First-principles data

crystal & space group & system & theory & remark & computed smallest direct gap [eV] \\
\hline
tetragonal C₃Si & No. 115 & - & HSE06@PBE & - & 2.823 \\
rhombohedral Li₂TaPO₆ & No. 146 & - & HSE06@PBE & - & 5.731 \\
PbZrO3 & P4mm & - & HSE06@PBE & - & 3.744 \\
trigonal SnSi₂Ge₃ & No. 156 & +1% biaxial strain in the (0001) plane, other dimensions held & r2SCAN+rVV10 & doubtful: the gap is so narrow that the bands may be crossed or inverted & 0.085 \\
InGaS2 & P-3m1 & -1.5% biaxial strain in the (0001) plane & PBE+D3 & - & 1.131 \\
monoclinic HfSn₃S₈ & No. 12 & - & DFT-LDA & - & 0.779 \\
tetragonal ordered TlBr₀.₅I₀.₅ & No. 123 & - & DFT (PBEsol) & - & 1.481 \\
tetragonal cesium tetrabromopalladate & No. 123 & - & DFT (r2SCAN) & - & 1.671 \\